Calculated properties

* Hf2Zr3VN6 (No. 5), uniaxial [010] strain of -1.5%: PBE near-Fermi-level density of states (DOS, window half-width ≈ 0.4 eV) 0.375 states/eV per atom